DFT results

Compound, Space group, Case, Functional, Remark, Result
orthorhombic scandium monosilicide (ScSi), "Cmcm, orthorhombic", Si-site vacancy (V(Si)), RPBE + transition-state theory with r2SCAN vibrations, the same calculation in r2SCAN missed its lab check on diffusion in compounds, "log10(D_defect,c / cm² s⁻¹) at 300 °C -7.6"
amorphous HfO2 bearing 6.7 OH groups per square nanometer, -, "surface Hf atom (bonded to 6 O, and to O of the adsorbate; 3.2 Å below the adsorbate-free surface's top heavy atom) beside intact adsorbed HCOOH, coverage 0.84 × 10¹⁴ cm⁻²", r2SCAN ΔSCF on r2SCAN+rVV10 geometries, "its lab check passed, but had no case like this; one small patch, and a learned potential made the glass; its calibration, in a metal, may not carry over; at best metastable, as a reacted form is lower; less sure for a transition metal in a compound", Hf 4f7/2 XPS peak position on a binding-energy scale zeroed at the adsorbate-free surface's vacuum level and calibrated with one measured line 20.93 eV
RhCl3 + Al(C2H5)3 → Rh(C2H5)Cl2 + Al(C2H5)2Cl ligand-exchange transition state in the gas phase, -, "singlet PES, step 2/2", ωB97X-D3(BJ), -, magnitude of the imaginary vibrational frequency 146 cm-1; additional inter-reactant Rh–Al bond distance 2.54 Å; Mayer bond order of the extra rhodium–aluminum bond connecting the two reactant fragments 0.34; r(Rh-C) for the shorter additional inter-reactant bond 2.36 Å; Rh-C Mayer bond index for the shorter of the additional bonds between the reactant fragments 0.39; d(Rh–C) of the longer extra bond linking the two reactants 2.62 Å
gas-phase dissociative electron attachment e⁻ + GeHMeCl2 → GeHCl2 + CH3⁻, -, -, CCSD(T)//ωB97X-D3(BJ), not checked against measurements, 0 K thermochemical threshold energy 3.39 eV
amorphous indium gallium zinc oxide with an atomic ratio of In:Ga:Zn = 2:3:1, -, "In atom (neighbours O at 2.10, 2.12, 2.22, 2.25 and 2.64 Å; H at 1.79 Å; nearest metal Ga at 3.25 Å; 1.79 Å from the defect) at interstitial H (charge -1; as H on metal; nearest metals In at 1.8 Å, Ga at 1.8 Å, Zn at 2.8 Å, Ga at 3.0 Å and In at 3.1 Å)", r2SCAN ΔSCF, "not checked against measurements; a learned potential made the glass; usually not the lowest form at this charge; without the cell's charged background, about 0.2 eV higher per unit of positive charge", ΔEB(In 3d) with respect to the pristine-film In average -0.08 eV
orthorhombic BaPtIn2, "Cmcm, orthorhombic", "relaxed using the r2SCAN functional, a the shortest axis and b the longest", HSE06, -, average Fermi velocity 7.17 ×10⁵ m/s
monoclinic arsenic(III) telluride, -, "Ge on the As site (Ge(As)), 4i site, CN = 6 (Te), mean d = 2.87 Å", DD-RSH-CAM, "spin-orbit coupling matters here, and is left out; may be too deep; a charge may not be stable; a less sure level; this method missed its lab check", (+/0) CTL above the VBM 0.04 eV; (+/0) CTL below the CBM 0.57 eV
a-Si3N4 with 4.3 NH2/nm² and 4.3 NH/nm², -, "reaction [C5H7O2]* + Ru(EtCp)(NC4H4) → EtCp* + [C5H7O2]Ru(NC4H4) (Ru(EtCp)(NC4H4) = (ethylcyclopentadienyl)(pyrrolyl)ruthenium) at a full inhibitor layer of acetylacetone (enol) (bound by Hacac + NH2* → C5H7O2* + NH3; 3.4 per nm²), less one molecule per cell,, surface cell area 1.16 nm²", HSE06-D3(BJ)//r2SCAN+rVV10, "not checked against measurements; from a constrained structure, not a true saddle; its edge-sharing tetrahedra may be unusually reactive; one patch of a glass that a learned potential made; the slab has a lower form", apparent barrier (transition state vs. separated reactants) 5.93 eV; energy barrier with respect to the adsorbed state 6.74 eV
gaseous SnCl3(NCO), -, name: trichloro(isocyanato)tin, binary-encounter-Bethe (BEB) theory on Hartree-Fock orbitals with an ωB97M-V threshold, not checked against measurements, Maxwellian-averaged ionization rate coefficient at an electron temperature of 2 eV 1.4e-16 m³/s; Maxwellian-averaged ionization rate coefficient at an electron temperature of 3 eV 1.7e-15 m³/s; Maxwellian-averaged ionization rate coefficient at an electron temperature of 5 eV 1.5e-14 m³/s; Maxwellian-averaged ionization rate coefficient at an electron temperature of 10 eV 9.2e-14 m³/s
hydrogen-terminated silicon (100)-(2×1) with one hydrogen atom at each end of every dimer, -, "band of the antisymmetric C-H stretch of CH3 bonded to Al (4 modes per cell) at the reacting site after the step Si-H* + AlMe3 → Si-AlMe2* + CH4, 1.2 nm² surface cell", rev-vdW-DF2, the product may have lower forms, intensity-weighted ⟨ν̃_harm⟩ 2998 cm-1
aqueous half-reaction [RuF2(OH)2(H2O)2] + e⁻ ⇌ [RuF2(OH)2(H2O)2]⁻, -, -, ωB97M-V/SMD//B3LYP-D4 with no outer waters and a literature proton hydration energy, this method missed its lab check; the method's mean absolute error on like measurements is 0.49 V, standard reduction potential vs. SHE 0.34 V
amorphous indium gallium zinc oxide with an atomic ratio of In:Ga:Zn = 2:1:1, -, "In atom (bonded to 5 O; 3.76 Å from the defect) at an O vacancy holding one H (charge -1; as H on metal; the missing O was bonded to 2 In and 2 Zn; nearest metals Zn at 1.5 Å, Zn at 2.1 Å, In at 2.5 Å, In at 2.5 Å and In at 2.9 Å)", LAK on r2SCAN geometries, "such values missed their lab check, which had only other elements; a learned potential made the glass; it may ionize in a larger cell; metals trap two of the electrons, and in HSE06 such forms are almost never as stable as charge +1; includes a lasting rearrangement of the glass", nuclear quadrupole interaction constant C_Q(¹¹⁵In) 241 MHz
gas-phase dissociative ionization e⁻ + TiF4(NCMe) → TiF4 + MeCN⁺ + 2 e⁻, -, NCMe: acetonitrile, PBE0-D3(BJ)//ωB97X-D3(BJ), not checked against measurements, 0 K thermochemical threshold energy 12.28 eV
gas-phase ion-pair formation e⁻ + Mg(NMe2)(OH) → Mg(OH)⁺ + NMe2⁻ + e⁻, -, -, PBE0-D3(BJ)//ωB97X-D3(BJ), not checked against measurements, 0 K thermochemical threshold energy 9.78 eV
Si30C10O55H30 supercell representing OSG (SiCOH) with 1 terminal methyl per 3 Si, -, "reaction Si-O + NH3 → Si-NH2 + H-O of one molecule with one Si-O bond, before reaction, molecule next to a 1.61 Å scissile bond chosen as representative, where the attacked silicon has 4 O ligands and the leaving oxygen binds 2 Si at 132° to the bond", r2SCAN+rVV10, the glass is a bond-switching model, q_Bader(attacked Si) 3.27 e; QTAIM charge of the leaving O atom -1.63 e; AIM charge on the nitrogen atom from the reactant molecule -1.19 e; Bader charge q(H) of the transferred atom 0.40 e
pristine NiAl(110), -, "surface Al atom (bonded to 6 Ni and 2 Al, and to F and C of the adsorbate; 0.5 Å above the adsorbate-free surface's top heavy atom) beside reacted CF (split into C (on Al and Ni) and F (on Al)), coverage 1.08 × 10¹⁴ cm⁻²", PBEsol ΔSCF on r2SCAN+rVV10 geometries, "its lab check passed, but had no case like this; its calibration, in a metal, may not carry over; other products may be lower", binding energy Eb of the aluminum 2p3/2 level with respect to the Fermi energy after calibration to one experimental line 72.82 eV
gas-phase electron-impact dissociative ionization WH2Cl4 + e⁻ → Cl⁺ + WH2Cl3 + 2e⁻, -, -, B2GP-PLYP-D3(BJ)//ωB97X-D3(BJ), not checked against measurements; a structure keeps a stray imaginary mode, 0 K thermochemical threshold energy 15.69 eV
zinc(II) oxide (ZnO), -, "N–N complex (N(O)–N(O)), charge -1, spin 1/2, about Cs symmetry, nucleus: O with 4 Zn at 1.96 to 2.02 Å, 3.22 Å from the atom with the most spin, mean of 2 alike", HSE06, -, smallest-magnitude principal value of the ¹⁷O hyperfine tensor -2.55 MHz; ¹⁷O A-tensor eigenvalue of intermediate magnitude -2.60 MHz; principal component of A(¹⁷O) with the largest absolute value -11.2 MHz; core-polarization contribution to the ¹⁷O isotropic hyperfine coupling constant 2.35 MHz
hexagonal titanium (Ti), "P63/mmc, hexagonal", "H atoms dispersed at random in the lattice interstices, 12.0 for every 100 atomic sites of the perfect crystal", PBEsol, -, Fermi-level DOS per atom 1.2 states/(eV atom)
ZrRu3C, Pm-3m, r2SCAN structure, PBEsol + Boltzmann transport with a constant mean free path, the same calculation in r2SCAN missed its lab check; the mean Hall coefficient's sign depends on the scattering that is assumed, initial slope dρ_H/dB of the ordinary Hall resistivity at 295 K (negative if electron-like) -0.186 ×10⁻¹⁰ m³/C
the intrinsic stacking fault on (111) in a random fcc Au0.917In0.083 alloy, -, without segregation, r²SCAN, this method missed its lab check, SFE -2.4 mJ/m²
VSi2, P6222, "interstitial V, in an open site, not as a dumbbell, lowest such form found", RPBE + dilute-defect thermodynamics with r2SCAN vibrations, not checked against measurements, base-10 logarithm of the equilibrium number of defects per lattice site at 400 °C in the stoichiometric compound -37.1; base-10 logarithm of the equilibrium number of defects per lattice site at 400 °C in off-stoichiometric material with 0.2 at.% excess silicon -47.9; base-10 logarithm of the equilibrium number of defects per lattice site at 400 °C in off-stoichiometric material with 0.2 at.% excess vanadium -29.8
a free-standing (110) film of 8 cation layers cut from polar orthorhombic (Pca21) ZrO2, -, "polar axis c, at -1.5% biaxial strain, bare", LDA on r2SCAN+rVV10 geometries, not checked against measurements, "surface formation energy (mean of both faces, relative to the equally strained crystal) 1.80 J m-2; E − E_bulk(monoclinic P21/c, unstrained) 540.2 meV per cation; energy of the bulk counterpart under the same strain above the strain-free bulk P21/c phase 34.2 meV per cation; absolute electrostatic potential energy difference between the vacuum regions on either side of the slab 0.01 eV"
WO(C2H5)Cl3(a) → WO(C2H4)Cl3(a) + H(a) on the W(110) facet, -, -, RPBE//rev-vdW-DF2, -, forward activation barrier from the adsorbed reactant 0.93 eV